Mo2GaC MAX phase in P63/mmc, +1.5% biaxial strain in the (0001) plane / PBEsol / strain normal to the (0001) plane: -1.690 %
intermetallic IrCo in R-3m, (0001) biaxial strain, ε = -2.25% / PBE (remark: not the ground state) / strain normal to the (0001) plane: 1.112 %
sodium tantalum nitride (NaTaN2) in R-3m, (0001) biaxial strain, ε = +1.5% / PBEsol / strain normal to the (0001) plane: -0.582 %
alpha-quartz-type beryllium difluoride, (0001) biaxial strain, ε = -0.75% / PBEsol / strain normal to the (0001) plane: 0.096 %
bismuth tantalum selenide (BiTaSe4) in P-6m2, (0001) biaxial strain, ε = +0.75% / PBE+D3(BJ) / strain normal to the (0001) plane: -0.548 %
GaB5N5P in P3m1, -2.4% biaxial strain in the (0001) plane / PBE / strain normal to the (0001) plane: 0.708 %
Bi4Sb2Te5Se in P3m1, +3% biaxial strain in the (0001) plane / PBE+D3(BJ) / strain normal to the (0001) plane: -3.391 %
potassium indium tantalum chloride (K4InTaCl12) in R-3m, (0001) biaxial strain, ε = +3% / PBEsol / strain normal to the (0001) plane: -1.861 %